Calculated properties

DFT (PBEsol) predicts that titanium atoms randomly occupying tantalum lattice sites in Ta2N (space group P-3m1) (c = 12.1/100 per lattice site, or 18% relative to Ta sites only) has a typical spacing from one titanium atom to the closest other titanium atom of 2.97 Å, a typical d_NN(Ti→N) of 2.09 Å, a typical d_NN(Ti→Ta) of 2.96 Å, a typical spacing from one nitrogen atom to the closest other nitrogen atom of 3.02 Å, a typical d_NN(N→Ta) of 2.15 Å and a typical spacing from one tantalum atom to the closest other tantalum atom of 2.93 Å.
DFT (PBEsol) gives silicon atoms randomly occupying titanium lattice sites in TiSi2 (space group Cmcm) (c = 6.1/100 per lattice site, or 18% relative to Ti sites only) (remark: many defects may have changed form on relaxing) a typical spacing from one titanium atom to the closest other titanium atom of 3.29 Å, a typical d_NN(Ti→Si) of 2.56 Å and a typical spacing from one silicon atom to the closest other silicon atom of 2.42 Å.
DFT (PBEsol) predicts that randomly placed Ti vacancies in Al3Ti (space group I4/mmm) (D022 structure, 6.2 per 100 lattice sites, or 25% of the Ti sites) has a typical spacing from one titanium atom to the closest other titanium atom of 3.80 Å, a typical d_NN(Ti→Al) of 2.70 Å and a typical spacing from one aluminum atom to the closest other aluminum atom of 2.68 Å.
DFT (PBEsol) predicts that Ti lattice sites left vacant at random in TiAl (space group P4/mmm) (c = 11.8/100 per lattice site, or 24% relative to Ti sites only) (remark: the lattice partly rebuilt itself on relaxing; a cell changed shape, which a film might not allow; not fully relaxed) has a typical spacing from one titanium atom to the closest other titanium atom of 2.82 Å, a typical d_NN(Ti→Al) of 2.67 Å and a typical spacing from one aluminum atom to the closest other aluminum atom of 2.73 Å.